{"compound": "RbBiBeS3", "space_group": "P2_1/m", "method": "r2SCAN+SOC", "valence-band spin splitting Δv [meV]": 0.00, "spin-splitting parameter α of the valence band [eV Å]": 0.00, "conduction-band spin splitting [meV]": 0.00, "conduction-band spin-splitting coefficient α [eV Å]": 0.00}
{"compound": "CdZn(SeCN)4", "space_group": "I-4", "method": "r2SCAN+SOC", "valence-band spin splitting Δv [meV]": 21, "spin-splitting parameter α of the valence band [eV Å]": 0.13, "conduction-band spin splitting [meV]": 0.00}
{"compound": "KGaAs2O7", "space_group": "P-1", "method": "r2SCAN+SOC", "valence-band spin splitting Δv [meV]": 0.00, "spin-splitting parameter α of the valence band [eV Å]": 0.00, "conduction-band spin splitting [meV]": 0.00, "conduction-band spin-splitting coefficient α [eV Å]": 0.00}
{"compound": "RbAsP2O8", "space_group": "P-3", "method": "r2SCAN+SOC", "valence-band spin splitting Δv [meV]": 0.00, "spin-splitting parameter α of the valence band [eV Å]": 0.00, "conduction-band spin splitting [meV]": 0.00, "conduction-band spin-splitting coefficient α [eV Å]": 0.00}
{"compound": "AgGaGe2Se6", "space_group": "Cc", "method": "r2SCAN+SOC", "valence-band spin splitting Δv [meV]": 20, "conduction-band spin splitting [meV]": 2, "conduction-band spin-splitting coefficient α [eV Å]": 0.10}
{"compound": "YSbO4", "space_group": "C2/c", "method": "r2SCAN+SOC", "valence-band spin splitting Δv [meV]": 0.00, "spin-splitting parameter α of the valence band [eV Å]": 0.00, "conduction-band spin splitting [meV]": 0.00, "conduction-band spin-splitting coefficient α [eV Å]": 0.00}
{"compound": "C11H12ClNO4S", "space_group": "P-1", "method": "r2SCAN+SOC", "valence-band spin splitting Δv [meV]": 0.00, "spin-splitting parameter α of the valence band [eV Å]": 0.00, "conduction-band spin splitting [meV]": 0.00, "conduction-band spin-splitting coefficient α [eV Å]": 0.00}
{"compound": "BiRhSe", "space_group": "P213", "method": "r2SCAN+SOC", "valence-band spin splitting Δv [meV]": 210, "conduction-band spin splitting [meV]": 7}
{"compound": "Cd2(OH)3Cl", "space_group": "Pnma", "method": "r2SCAN+SOC", "valence-band spin splitting Δv [meV]": 0.00, "spin-splitting parameter α of the valence band [eV Å]": 0.00, "conduction-band spin splitting [meV]": 0.00, "conduction-band spin-splitting coefficient α [eV Å]": 0.00}
{"compound": "TlScS2", "space_group": "P6_3/mmc", "method": "r2SCAN+SOC", "valence-band spin splitting Δv [meV]": 0.00, "spin-splitting parameter α of the valence band [eV Å]": 0.00, "conduction-band spin splitting [meV]": 0.00, "conduction-band spin-splitting coefficient α [eV Å]": 0.00}
{"compound": "Pb3Zn3V2TeO14", "space_group": "P321", "method": "r2SCAN+SOC", "valence-band spin splitting Δv [meV]": 16, "spin-splitting parameter α of the valence band [eV Å]": 0.16, "conduction-band spin splitting [meV]": 2, "conduction-band spin-splitting coefficient α [eV Å]": 0.11}
{"compound": "RbKPb2Cl6", "space_group": "Amm2", "method": "r2SCAN+SOC", "valence-band spin splitting Δv [meV]": 6, "spin-splitting parameter α of the valence band [eV Å]": 0.26, "conduction-band spin splitting [meV]": 140, "conduction-band spin-splitting coefficient α [eV Å]": 1.5}
{"compound": "GeTa2O6", "space_group": "Cc", "method": "r2SCAN+SOC", "valence-band spin splitting Δv [meV]": 4, "conduction-band spin splitting [meV]": 54}
{"compound": "Rb3NaTe2", "space_group": "Ibam", "method": "r2SCAN+SOC", "valence-band spin splitting Δv [meV]": 0.00, "spin-splitting parameter α of the valence band [eV Å]": 0.00, "conduction-band spin splitting [meV]": 0.00, "conduction-band spin-splitting coefficient α [eV Å]": 0.00}
{"compound": "RbC4O3SF9", "space_group": "P21/c", "method": "r2SCAN+SOC", "valence-band spin splitting Δv [meV]": 0.00, "spin-splitting parameter α of the valence band [eV Å]": 0.00, "conduction-band spin splitting [meV]": 0.00, "conduction-band spin-splitting coefficient α [eV Å]": 0.00}
{"compound": "YNbO4", "space_group": "P2/c", "method": "r2SCAN+SOC", "valence-band spin splitting Δv [meV]": 0.00, "spin-splitting parameter α of the valence band [eV Å]": 0.00, "conduction-band spin splitting [meV]": 0.00, "conduction-band spin-splitting coefficient α [eV Å]": 0.00}